Compound  Space group  System  measured  Method  Remark  Result
bismuth iron aluminum oxide Bi2FeAlO6  R3, No. 146  +1% (0001) biaxial strain  -  r2SCAN  not the ground state  perpendicular strain ε⊥ along the (0001) normal -0.473 %
GePtSTe  R3m, No. 160  -  -  revTPSS  -  mean atomic volume 20 Å³ per atom
Bi2GeTe4  -  sheet, +2% uniaxial strain along the shortest lattice vector, other dimensions fixed  -  PBE  -  calculated min. direct gap 0.478 eV
barium silver oxide BaAg2O2  I4_1/amd, No. 141  +1% (110) biaxial strain  -  PW91  -  mean atomic volume 19 Å³ per atom
CFeO2Sr  P4/mmm, No. 123  -  -  PBEsol  -  a-axis lattice constant 3.988 Å; cell parameter along the c axis 3.617 Å; density 5.413 g cm⁻³; average nearest-neighbor distance ⟨dNN⟩ 2.059 Å; smallest first-neighbour distance of oxygen 1.994 Å; longest O–neighbour distance in the first coordination sphere 1.994 Å
intermetallic Mn3Fe3Sn2  P-6m2, No. 187  -0.5% (0001) biaxial strain  -  PBEsol  -  calculated band gap 0.0 eV
zinc-blende cadmium sulfide  -  -1.5% (111) biaxial strain  unstrained CdS (P63mc): static permittivity 9.02 (single crystal, 300 K, component for shear acoustic mode)  PBE  doubtful  static k value 10
ruthenium nickel silicide RuNiSi2  Pmc2_1, No. 26  -  -  PBEsol  -  bulk modulus B0 210 GPa
L12 FePd3  -  -  saturation moment per atom 1 μB (Cu3Au type, approximate value)  TPSS  -  total magnetic moment per atom 1.1 μ_B/atom
CSi3  P3m1  at 1.5 GPa  -  LDA  -  N(E) within ~0.4 eV of EF 0.194 states/eV per atom
hafnium zirconium titanium nitride HfZrTiN3  P3m1, No. 156  +1% (0001) biaxial strain  -  PBEsol  -  perpendicular strain ε⊥ along the (0001) normal -0.820 %
cesium zinc sulfide Cs2ZnS2  Ibam, No. 72  +4.5% (001) biaxial strain  -  PBE  -  energy difference ΔE with respect to the unstrained lattice 12.97 meV/atom; ⟨σ∥⟩ (tension positive) 1.165 GPa
C2GePb3  I-4m2, No. 119  -  -  SCAN  -  N(E) within ~0.2 eV of EF 0.233 states/eV per atom
tin platinum selenide Sn2PtSe6  P-3m1, No. 164  +2.4% axial strain in the [11-20] direction  -  LDA  -  mean atomic volume 23 Å³ per atom
CsRbO  F-43m  -1.5% biaxial strain in the (001) plane  -  HSE06@PBE  -  calculated band gap 3.2 eV
rubidium silver titanium fluoride Rb2AgTiF6  Fm-3m, No. 225  -  -  HSE06  -  total magnetic moment per atom 0.1 μ_B/atom
hafnium oxide  Pca2_1, No. 29  -  HfO2 (phase not stated): formation enthalpy -271 kcal/mol (298 K)  r2SCAN  doubtful: it includes the strain energy of another functional's geometry  heat of formation -3.9 eV atom⁻¹
CGe2Si3  I-4m2, No. 119  -  -  PBE+D3(BJ)+SOC  doubtful: it includes the strain energy of another functional's geometry  heat of formation 0.3 eV atom⁻¹
GeSi3  P2/m  -  -  r2SCAN  -  shear sound speed (polycrystalline) 4.590 km/s; ΘD (elastic) 549.5 K
β-quartz silica  -  2.5 GPa  SiO2 (hexagonal, P3121) at ambient pressure: band gap 8.9 eV (direct)  PBE+D3(BJ)  -  calculated band gap 5.7 eV
AgCrSe2  R-3m  -  AgCrSe2 (R3m): ordered moment 2.7 μB (for Cr, neutron diffraction)  revPBE  -  largest atomic spin magnetic moment 3.085 Bohr magnetons
scandium diiodide  Fm-3m, No. 225  -  -  PBEsol  -  mean atomic volume 31 Å³ per atom
HfNbO8TaTi  Cmm2, No. 35  -  -  PBE  -  heat of formation -2.9 eV atom⁻¹
ordered GaSe0.5S0.5  P6_3mc, No. 186  -0.5% (0001) biaxial strain  -  r2SCAN+D3(BJ)  -  orientationally averaged effective hole mass (harmonic average) 0.408 mₑ; energy difference ΔE with respect to the unstrained lattice 0.607 meV/atom; ⟨σ∥⟩ (tension positive) -0.704 GPa
Sc2AlN3  Immm  -3% biaxial strain in the (001) plane  -  CHGNet 0.3.0+D3(BJ) (machine-learned potential)  -  mean atomic volume 10 Å³ per atom
diaboleite (Cl2CuH4O4Pb2)  -  -2% (001) biaxial strain  -  PBEsol  -  ⟨σ∥⟩ (tension positive) -2.109 GPa
ordered WSe1.5S0.5  -  sheet  -  r2SCAN  doubtful  CBM depth below vacuum 3.6 eV
cobalt palladium silicide Co3PdSi4  R3, No. 146  -  -  PET-OMat-S (machine-learned potential)  -  second-order elastic constant C44 77.16 GPa; νH 0.318; isotropic aggregate VP 6.635 km/s; shear sound speed (polycrystalline) 3.426 km/s; ΘD (elastic) 503.2 K
Ca2ClF3  R3m, No. 160  2 GPa  -  PBE0@PBE  -  calculated band gap 8.3 eV
tin platinum selenide SnPt4Se10  -  sheet, biaxially strained in plane by +2%  -  GFN1-xTB (tight binding)  -  calculated band gap 1.1 eV
Hf3TaNb2C6  P-3m1  -  -  PBE  -  N(E) within ~0.4 eV of EF 0.293 states/eV per atom
ordered Ta0.5Nb0.5Bi  Imm2, No. 44  -  -  PBE  without LO-TO splitting  ω_max(Γ) 203 cm-1